Simulation summary

formula & space group & case & functional & result & lab value \\
\hline
Ni3PdFeRe3 & #99 & lattice fixed to that of Co3FePdNi3 & r2SCAN meta-GGA & density of states within about 0.2 eV of the Fermi energy 0.802 states/eV per atom; spin polarization P close to the Fermi level -9.01 %; largest local spin magnetic moment μ_spin 2.845 μ_B & - \\
SiPb & #119 & - & r2SCAN meta-GGA & density of states within about 0.2 eV of the Fermi energy 0.445 states/eV per atom; mean Fermi speed 12.20 10⁵ m/s & - \\
Pd & Fm-3m & - & DFT (PBEsol) & density of states within about 0.2 eV of the Fermi energy 2.199 states/eV per atom; mean Fermi speed 3.002 10⁵ m/s; VRH shear modulus G 54.04 GPa; aggregate Young's modulus Y (VRH) 149.1 GPa; C11 247.2 GPa; C12 184.2 GPa & shear modulus 43 GPa (polycrystal), Young's modulus 124 GPa (fcc), C11 227 GPa (cubic, single crystal, 298 K, adiabatic), C12 176 GPa (fcc, 298 K) \\
Hg4AgAl3 & P4/mmm & - & LDA (VWN) & density of states within about 0.2 eV of the Fermi energy 0.363 states/eV per atom & - \\
Hf4Ru3Co & Pmmm & - & DFT (PBEsol) & density of states within about 0.2 eV of the Fermi energy 0.533 states/eV per atom; spin polarization P close to the Fermi level 23.87 %; largest local spin magnetic moment μ_spin 0.577 μ_B & - \\
Pd2MgCaSi2 & #164 & +1% uniaxial deformation along [11-20] & rSCAN & density of states within about 0.2 eV of the Fermi energy 0.394 states/eV per atom & - \\
scandium disilicide (ScSi2) & #139 & - & rSCAN & density of states within about 0.2 eV of the Fermi energy 0.908 states/eV per atom; mean Fermi speed 4.438 10⁵ m/s & - \\
Ga2AlP2As & I4/mmm & - & PBEsol+D3(BJ) & density of states within about 0.2 eV of the Fermi energy 0.474 states/eV per atom & - \\
Ag5MgSr & #119 & +0.5% equibiaxial strain in (001) & AM05 & density of states within about 0.2 eV of the Fermi energy 0.390 states/eV per atom & - \\
IrCoRhAl4 & Amm2 & +1% biaxial strain in the (001) plane & r2SCAN meta-GGA & density of states within about 0.2 eV of the Fermi energy 0.396 states/eV per atom; E_strain 3.186 meV atom⁻¹; ⟨σ∥⟩ (tension positive) 3.481 GPa & - \\
ordered Mo0.375W0.625 & #229 & lattice fixed to that of Nb3W5 & TM & density of states within about 0.2 eV of the Fermi energy 0.520 states/eV per atom & - \\
IrCo3TaTi & #160 & - & WC & density of states within about 0.2 eV of the Fermi energy 1.484 states/eV per atom; spin polarization P close to the Fermi level -0.77 %; largest local spin magnetic moment μ_spin 0.271 μ_B & - \\
SnInAl2Cu2Sc2 & #65 & biaxially strained by +2.25% in the (100) plane, cell otherwise fixed & r2SCAN+SOC & density of states within about 0.2 eV of the Fermi energy 0.431 states/eV per atom & - \\
Co3Ag2Cu & C2/m & - & vdW-DF-cx & density of states within about 0.2 eV of the Fermi energy 0.905 states/eV per atom; spin polarization P close to the Fermi level -64.46 %; largest local spin magnetic moment μ_spin 1.662 μ_B & - \\
AlCoIrTi & #216 & - & DFT-LDA & density of states within about 0.2 eV of the Fermi energy 0.589 states/eV per atom; mean Fermi speed 2.797 10⁵ m/s; spin polarization P close to the Fermi level 15.83 %; largest local spin magnetic moment μ_spin 0.739 μ_B & - \\
SnAuSc & #189 & - & r2SCAN meta-GGA & density of states within about 0.2 eV of the Fermi energy 0.418 states/eV per atom & - \\
Al2Pd2La & #129 & +0.5% equibiaxial strain in (001) & DFT (PBEsol) & density of states within about 0.2 eV of the Fermi energy 0.698 states/eV per atom & - \\
Au2Ni3Ti & #65 & - & HISS & density of states within about 0.2 eV of the Fermi energy 0.319 states/eV per atom & - \\
ordered BaMg0.75Zn0.25 & #123 & +2.4% equibiaxial strain in (001) & HSE06 hybrid DFT & density of states within about 0.2 eV of the Fermi energy 0.793 states/eV per atom; E_strain 4.478 meV atom⁻¹; ⟨σ∥⟩ (tension positive) 0.765 GPa & - \\
AlPt3 & #221 & biaxially strained by +2% in the (111) plane, cell otherwise fixed & r2SCAN meta-GGA & density of states within about 0.2 eV of the Fermi energy 0.691 states/eV per atom; mean Fermi speed 3.893 10⁵ m/s; ⟨σ∥⟩ (tension positive) 10.04 GPa & - \\
Mn4PtFe4 & #139 & - & DFT (PBEsol) & density of states within about 0.2 eV of the Fermi energy 1.321 states/eV per atom; spin polarization P close to the Fermi level -6.66 %; largest local spin magnetic moment μ_spin 1.405 μ_B & - \\
PtNi2 & #164 & - & WC & density of states within about 0.2 eV of the Fermi energy 1.566 states/eV per atom; mean Fermi speed 2.809 10⁵ m/s; spin polarization P close to the Fermi level -73.01 %; largest local spin magnetic moment μ_spin 0.736 μ_B & - \\
AgZrSc4 & #123 & +1.6% equibiaxial strain in (001) & r2SCAN meta-GGA & density of states within about 0.2 eV of the Fermi energy 1.381 states/eV per atom; E_strain 2.625 meV atom⁻¹; ⟨σ∥⟩ (tension positive) 1.152 GPa & - \\
hafnium sesquioxide (Hf2O3) & #12 & - & HSE06 hybrid DFT & density of states within about 0.2 eV of the Fermi energy 0.261 states/eV per atom & - \\